{"formula": "BiSbTe₃", "sg": "R3m", "case": "Teᵢ, under the most favorable growth conditions for the defect", "xc": "r2SCAN+rVV10 with HSE06 band edges", "remark": "further charges may be stable", "formation energy with Fermi level in mid gap [eV]": 1.78}
{"formula": "Rb₃Tl₂I₅", "sg": "C2/m", "case": "Iᵢ, under the most favorable growth conditions for the defect", "xc": "r2SCAN+rVV10 with HSE06 band edges", "formation energy with Fermi level in mid gap [eV]": 1.88}
{"formula": "alpha-NaFeO2-type SrHfN₂", "case": "Srᵢ, under the most favorable growth conditions for the defect", "xc": "r2SCAN with HSE06 band edges", "remark": "further charges may be stable", "formation energy with Fermi level in mid gap [eV]": 6.76}
{"formula": "Bi₂ZnZrO₆", "sg": "R3", "case": "F_O, Wyckoff position 9b at (0.1, 0.73, 0.28), most favourable chemical potential limit for the defect", "xc": "r2SCAN with HSE06 band edges", "remark": "further charges may be stable", "formation energy with Fermi level in mid gap [eV]": 0.01}